Computed values

When Rh_Hf in HZO (HfZrO4) [Pc] (spin magnetic moments of 1 and 0 μB in charge states -4 and -5, respectively, metastable in charge state -5) is calculated with HISS + one-dimensional multiphonon theory with HSE06 coupling (remark: it has rearranged away from the named sites; one charge is never the lowest (negative U); the repulsion is overstated; such values missed their lab check badly, and real capture can be far faster), the electron capture cross section by direct multiphonon emission at room temperature for the defect in charge state -4 is 1.5e-23 cm². We ran DD-r2SCAN + one-dimensional multiphonon theory with HSE06 coupling on Ir_Zr in monoclinic zirconia (μ_tot(q = +1) = 2 μB, μ_tot(q = 0) = 1 μB) (remark: the spin is unsure; the host also self-traps holes; from an extrapolated curve; depends on where the coupling is taken; such values missed their lab check badly, and real capture can be far faster) and found that its direct NMP hole capture cross section, 300 K, charge state 0 is 9.4e-20 cm². When B_i in quartz (silica) [P3221] (spin magnetic moments of 1 and 0 μB in charge states +2 and +1, respectively, metastable in charge state +1) is calculated with DD-r2SCAN + one-dimensional multiphonon theory with HSE06 coupling (remark: one charge is never the lowest (negative U); one vibration describes it poorly; other routes probably dominate; depends on where the coupling is taken; such values missed their lab check badly, and real capture can be far faster), the electron capture cross section by direct multiphonon emission at room temperature for the defect in charge state +2 is 3.3e-22 cm². When Cl_O in cuprous oxide (Cu2O) [Pn-3m] (spin magnetic moments of 1 and 0 μB in charge states 0 and -1, respectively, metastable in charge state -1) is calculated with r2SCAN + one-dimensional multiphonon theory with HSE06 coupling (remark: it has rearranged away from the named sites; one charge is never the lowest (negative U); from an extrapolated curve; other routes probably dominate; such values missed their lab check badly, and real capture can be far faster), the direct NMP hole capture cross section, 300 K, charge state -1 is 3.1e-18 cm². When Va_Ti in anatase titanium dioxide [I41/amd] (spin magnetic moments of 2 and 1 μB in charge states 0 and -1, respectively, metastable in charge state 0) is calculated with HSE06 + one-dimensional multiphonon theory (remark: one charge is never the lowest (negative U); one vibration describes it poorly; other routes probably dominate; such values missed their lab check badly, and real capture can be far faster), the electron capture cross section by direct multiphonon emission at room temperature for the defect in charge state 0 is 3.5e-20 cm², the electron capture cross section by direct multiphonon emission at 150 K for the defect in charge state 0 is 2.1e-20 cm², the electron capture cross section by direct multiphonon emission at 450 K for the defect in charge state 0 is 4.7e-20 cm², the electron capture coefficient Cn at room temperature by direct multiphonon capture, initial charge state 0 is 4.4e-13 cm³/s and the Ea of the electron capture cross section around 300 K, defect initially in charge state 0 is 0.02 eV. When S_O–H_i in monoclinic gallium oxide (O site in a shell of 3 Ga, mean radius 1.91 Å, charge states +2 and +1 with net moments of 1 μB and 0 μB respectively) is calculated with r2SCAN + one-dimensional multiphonon theory with HSE06 coupling (remark: one charge is never the lowest (negative U); the pair isn't bound at some charges; the host also self-traps holes; from an extrapolated curve; the repulsion is overstated; such values missed their lab check badly, and real capture can be far faster), the direct NMP hole capture cross section, 300 K, charge state +1 is 1.8e-22 cm². When Mo on Al's site in α-Al2O3 [R-3c] (net spin 2 μB at charge +1 and 3 μB at charge 0) is calculated with HISS + one-dimensional multiphonon theory with HSE06 coupling (remark: other routes probably dominate; such values missed their lab check badly, and real capture can be far faster), the direct NMP hole capture cross section, 300 K, charge state 0 is 1.1e-24 cm². We ran r2SCAN + one-dimensional multiphonon theory with HSE06 coupling on Va_Al–Va_N in wurtzite aluminum nitride (μ_tot(q = -1) = 1 μB, μ_tot(q = -2) = 0 μB) (remark: the carrier changes its orbital on the way; from an extrapolated curve; other routes probably dominate; such values missed their lab check badly, and real capture can be far faster) and found that its direct NMP hole capture cross section, 300 K, charge state -2 is 3.7e-16 cm². When Cl_C–C_i in 4H-silicon carbide (at the h site of C, total magnetic moment 0 μ_B for q = +1 and 1 μ_B for q = 0, metastable configuration for q = +1) is calculated with r2SCAN + one-dimensional multiphonon theory with HSE06 coupling (remark: it has rearranged away from the named sites; from an extrapolated curve; such values missed their lab check badly, and real capture can be far faster), the electron capture cross section by direct multiphonon emission at room temperature for the defect in charge state +1 is 6.9e-14 cm². When O_Si in diamond cubic silicon (μ_tot(q = +1) = 1 μB, μ_tot(q = 0) = 0 μB) is calculated with DD-r2SCAN + one-dimensional multiphonon theory with HSE06 coupling (remark: it has rearranged away from the named sites; a lower electronic state was found; such values missed their lab check badly, and real capture can be far faster), the direct NMP hole capture cross section, 300 K, charge state 0 is 2.4e-16 cm². We ran HISS + one-dimensional multiphonon theory with HSE06 coupling on In_Hf–Nb_Hf in monoclinic hafnium oxide (μ_tot(q = +1) = 1 μB, μ_tot(q = 0) = 0 μB) (remark: the host also self-traps holes; from an extrapolated curve; near or past the s-wave limit, so it only shows fast capture; such values missed their lab check badly, and real capture can be far faster) and found that its direct NMP hole capture cross section, 300 K, charge state 0 is 2.6e-14 cm². When Mg_Zn–N_O in IGZO (InGaZnO4) [P2/m] (ordered cation arrangement, at the O site with 2 Ga and 2 Zn nearest neighbours, mean distance 1.99 Å, net magnetization 2 μB in charge state +3 and 1 μB in charge state +2, metastable structure in charge state +3) is calculated with HISS + one-dimensional multiphonon theory with HSE06 coupling (remark: one charge is never the lowest (negative U); the pair isn't bound at some charges; other routes probably dominate; depends on where the coupling is taken; such values missed their lab check badly, and real capture can be far faster), the electron capture cross section by direct multiphonon emission at room temperature for the defect in charge state +3 is 1.2e-15 cm². When Cr_Sn in cassiterite (tin dioxide) (μ_tot(q = 0) = 2 μB, μ_tot(q = -1) = 3 μB) is calculated with DD-r2SCAN + one-dimensional multiphonon theory with HSE06 coupling (remark: from an extrapolated curve; other routes probably dominate; such values missed their lab check badly, and real capture can be far faster), the direct NMP hole capture cross section, 300 K, charge state -1 is 6.5e-16 cm². We ran HSE06 + one-dimensional multiphonon theory on Os_Zn in wurtzite zinc oxide [P63mc] (spin magnetic moments of 2 and 3 μB in charge states +2 and +1, respectively, metastable in charge state +2) (remark: a lower electronic state was found; the spin is unsure; from an extrapolated curve; other routes probably dominate; such values missed their lab check badly, and real capture can be far faster) and found that its electron capture cross section by direct multiphonon emission at room temperature for the defect in charge state +2 is 7e-15 cm², its electron capture cross section by direct multiphonon emission at 150 K for the defect in charge state +2 is 3.8e-16 cm², its electron capture cross section by direct multiphonon emission at 450 K for the defect in charge state +2 is 1.9e-14 cm², its electron capture coefficient Cn at room temperature by direct multiphonon capture, initial charge state +2 is 1.6e-07 cm³/s and its Ea of the electron capture cross section around 300 K, defect initially in charge state +2 is 0.08 eV. We ran HSE06 + one-dimensional multiphonon theory on C on Si's site next to interstitial H in zinc-blende SiGe [F-43m] (an ordered alloy, net spin 1 μB at charge 0 and 0 μB at charge -1, in a metastable form at charge -1) (remark: the same atoms are lower as another defect; such values missed their lab check badly, and real capture can be far faster) and found that its electron capture cross section by direct multiphonon emission at room temperature for the defect in charge state 0 is 5.6e-14 cm², its electron capture cross section by direct multiphonon emission at 150 K for the defect in charge state 0 is 9.1e-14 cm², its electron capture cross section by direct multiphonon emission at 450 K for the defect in charge state 0 is 3.9e-14 cm², its electron capture coefficient Cn at room temperature by direct multiphonon capture, initial charge state 0 is 1.1e-06 cm³/s and its Ea of the electron capture cross section around 300 K, defect initially in charge state 0 is -0.02 eV. When Cu on B's site in cubic BAs [F-43m] (net spin 2 μB at charge 0 and 1 μB at charge -1) is calculated with HISS + one-dimensional multiphonon theory with HSE06 coupling (remark: the spin is unsure; from an extrapolated curve; other routes probably dominate; such values missed their lab check badly, and real capture can be far faster), the direct NMP hole capture cross section, 300 K, charge state -1 is 1.9e-19 cm².